Formula & Symmetry & System & Functional & Result \\
\hline
alpha-Ga2O3 & R-3c & Pd on Ga's site & r2SCAN & distance from the Pd atom to its nearest neighbour, O (charge +1) 2.00 Å; displacement of the Pd atom from the lattice site (charge +1) 0.16 Å; distance from the Pd atom to its nearest neighbour, O (charge 0) 2.02 Å; displacement of the Pd atom from the lattice site (charge 0) 0.09 Å; distance from the Pd atom to its nearest neighbour, O (charge -1) 2.12 Å; displacement of the Pd atom from the lattice site (charge -1) 0.01 Å \\
o-hafnium oxide & Pca2₁ & Pd-on-Hf substitution & HSE06 & distance from the Pd atom to its nearest neighbour, O (charge +2) 1.92 Å; displacement of the Pd atom from the lattice site (charge +2) 0.50 Å; distance from the Pd atom to its nearest neighbour, O (charge +1) 1.94 Å; displacement of the Pd atom from the lattice site (charge +1) 0.37 Å; distance from the Pd atom to its nearest neighbour, O (charge 0) 1.96 Å; displacement of the Pd atom from the lattice site (charge 0) 0.33 Å \\
ZrO2 & Pca21 & Pd on Zr's site & DD-RSH-CAM & distance from the Pd atom to its nearest neighbour, O (charge -4) 2.04 Å; displacement of the Pd atom from the lattice site (charge -4) 1.19 Å \\
bixbyite indium oxide & - & Pd-on-In substitution, on the 8a site with 6 O neighbours at a mean 2.18 Å & HSE06 & distance from the Pd atom to its nearest neighbour, O (charge +1) 2.02 Å; displacement of the Pd atom from the lattice site (charge +1) 0.00 Å; distance from the Pd atom to its nearest neighbour, O (charge 0) 2.06 Å; displacement of the Pd atom from the lattice site (charge 0) 0.00 Å \\
B4 zinc oxide & - & Pd-on-Zn substitution & DD-RSH-CAM & distance from the Pd atom to its nearest neighbour, O (charge +1) 2.03 Å; displacement of the Pd atom from the lattice site (charge +1) 0.02 Å; distance from the Pd atom to its nearest neighbour, O (charge 0) 2.11 Å; displacement of the Pd atom from the lattice site (charge 0) 0.15 Å; distance from the Pd atom to its nearest neighbour, O (charge -1) 2.10 Å; displacement of the Pd atom from the lattice site (charge -1) 0.57 Å \\